neutral Si–N bond hydrolysis in SiF3–N(CH3)SiH3 (SiCN cluster model) in water (3 additional explicit water molecules, pure water, associative pathway, not the lowest one found) was studied in ωB97M-V/SMD//B3LYP-D4 (remark: this method missed its lab check; rough, as a constrained structure stands in for a saddle; the vibrations don't confirm a saddle; a structure keeps a stray imaginary mode; ωB97M-V's Si-N barriers are far below those from measured etch rates), where its activation free energy at 25 °C (largest rise from the reactants or any earlier minimum) equals 41.1 kJ mol⁻¹.

the aqueous oxidation of the Si-P bond of SiH2(OH)-PH2 (a cluster model of phosphorus-doped silicon) by H2O2 with HF (3 further explicit waters, etchant at 1 mol/L, its parts already together, a second alternative to the lowest path found, multistep oxidation) was studied in ωB97M-V/SMD//B3LYP-D4 (remark: this method missed its lab check), where its activation free energy at 25 °C (largest rise from the reactants or any earlier minimum) equals 112.2 kJ mol⁻¹.

the rupture of the Zr–N linkage of Zr(OH)3-NH2, a molecular model of the oxidised zirconium nitride surface, by the F⁻ anion in aqueous medium (pathway with the entering group first bound to the metal, at 1 M etchant with 3 more explicit waters) was studied in r²SCAN-D4/SMD//B3LYP-D4 (remark: this method missed its lab check; the metal has fewer neighbors than in many solids, so may react far more easily than its film; the metal may hold too few waters; ωB97M-V's barriers on metals are below measured ones), where its activation free energy at 25 °C (largest rise from the reactants or any earlier minimum) equals 34.0 kJ mol⁻¹ and its log10 k (Eyring, per bond, k in s⁻¹, 25 °C, 1 M etchant) equals 6.8.

Si-O bond scission in Si(CH3)2(OH)-OSiH3 (low-k SiCOH cluster model) by aqueous HF2⁻ in the presence of NH4⁺ (3 more waters included explicitly, 1 mol dm⁻³ etchant with its components already associated, proceeds associatively) was studied in LC-ωPBE-D3(BJ)/SMD//B3LYP-D4 (remark: this method missed its lab check), where its activation free energy at 25 °C (largest rise from the reactants or any earlier minimum) equals 75.4 kJ mol⁻¹ and its lg(k/s⁻¹) per bond from Eyring theory at 25 °C and c(preassociated etchant) = 1 mol/L equals -0.4.

the aqueous oxidation of the Si-Si bond of SiH2-SiH2 in the ring SiH2(SiH2)4 (a cluster model of amorphous silicon) by H2O2 (microsolvated by 3 additional waters, etchant at 1 mol L⁻¹, alternative to the lowest-energy path found, oxidation in a single step) was studied in ωB97M-V/SMD//B3LYP-D4 (remark: this method missed its lab check), where its activation free energy at 25 °C (largest rise from the reactants or any earlier minimum) equals 138.9 kJ mol⁻¹.

the aqueous oxidation of the Ge-Si bond of Ge(OH)-Si at a corner of a ten-atom cage cut from silicon and capped with H, as on a (111) face, with Si elsewhere (a cluster model of SiGe) by H2O2 (3 further explicit waters, etchant at 1 mol/L, an alternative to the lowest path found, multistep oxidation) was studied in ωB97M-V/C-PCM//B3LYP-D4 (remark: this method missed its lab check; ωB97M-V's barriers for Ge and SiGe are far above those from measured etch rates), where its activation free energy at 25 °C (largest rise from the reactants or any earlier minimum) equals 91.2 kJ mol⁻¹.

Within r²SCAN-D4/SMD//B3LYP-D4, hydrolysis of Si(NH2)3–NHSi(CH3)3 (a cluster mimicking SiCN) at the Si–N bond promoted by H3PO4(aq) (microsolvated by 3 extra waters, 1 mol/L etchant, associative route) (remark: this method missed its lab check; probably overstates the barrier, as another protonated group would leave first; another of the molecules may react from a side branch more easily; rough, as its top isn't a saddle; ωB97M-V's Si-N barriers are far below those from measured etch rates) is found to have a maximum Gibbs energy rise from the reactants or any on- or off-path minimum to a later transition state at 25 °C of 42.7 kJ mol⁻¹ and a log10 k (Eyring, per bond, k in s⁻¹, 25 °C, 1 M etchant) of 5.3.

the GeH(GeH3)(OH)-GeH3 germanium cluster model with its Ge-Ge bond oxidized by H2O2 and F⁻ in aqueous solution (+3 explicit H2O, [preassociated etchant] = 1 M, one-step oxidation) was studied in PBE0-D3(BJ)/SMD//B3LYP-D4 (remark: this method missed its lab check; ωB97M-V's barriers for Ge and SiGe are far above those from measured etch rates), where its activation free energy at 25 °C (largest rise from the reactants or any earlier minimum) equals 131.3 kJ mol⁻¹ and its lg(k/s⁻¹) per bond from Eyring theory at 25 °C and c(preassociated etchant) = 1 mol/L equals -10.2.